Calculated properties

* CrMo2CN2 [P-6m2], (11-20) surface, 4.2 Å film: PBEsol+DMFT long-time d-shell moment in the paramagnet (maximum over sites) 0.744 μB, largest instantaneous d-electron local moment 2.096 μB, quasiparticle mass renormalization 1.352
* Ti3Co2 [P4/mmm]: PET-OMat-S (machine-learned potential) (remark: without LO-TO splitting) top zone-centre optical mode 309 cm^-1
* CuBiSF2 [Cmcm], (100) surface, 5.8 Å film: DFT-HSE06 specific surface energy 0.35 J/m^2
* Ge10Si3C3 [#156], Vac_{Si} (q = 0) center (next to 4 Ge), 48-atom cell, μ_i = μ_i(pure element): PET-MAD-S 1.6 (machine-learned potential) (remark: doubtful: a label or description may not fit the structure that was computed) E_form 0.81 eV
* IrO2 (iridium(IV) oxide) [#205], N_{O} center, sublattice concentration 1/16: DFT-PBEsol electronic density of states near the Fermi level (within about 0.4 eV) 0.547 states/eV per atom
* intermetallic Y4RhNi [#15], (110) facet, 12.4-Å-thick slab: HSEsol electronic density of states near the Fermi level (within about 0.2 eV) 0.746 states/eV per atom
* In3Al4N7 (indium aluminum nitride) [#44], Al_{i} (q = 0) center, 28-atom supercell: DFT-HSE06 calculated largest energy gap near the Fermi level 0.944 eV, calculated ε(lowest unoccupied) − ε(highest occupied) 0.000 eV
* intermetallic SrNb6Sn6 [#191], Vac_{Sn} (q = 0) center (site 1 of 3), 26-atom cell, μ_i = μ_i(pure element): DFT-r2SCAN E_form 3.83 eV
* TiSi2C3 [#156], Zr_{Ti} center, sublattice concentration 1/9: mBJ calculated largest energy gap near the Fermi level 1.411 eV, calculated ε(lowest unoccupied) − ε(highest occupied) 1.411 eV
* In3SeF7 [#156]: GW (G₀W₀@r2SCAN) calculated E_gap 5.01 eV
* Mg3La4Co2 [P2/m], (110) surface, 13.2 Å film: DFT-HSE06 (remark: doubtful: it includes the strain energy of another functional's geometry) specific surface energy 0.81 J/m^2
* As8Te3 [#12], Vac_{As} (q = 0) center (site 4 of 4), 33-atom host supercell, Te-rich regime: MACE-MPA-0 (machine-learned potential) (remark: doubtful: it includes the strain energy of another functional's geometry) E_form 1.03 eV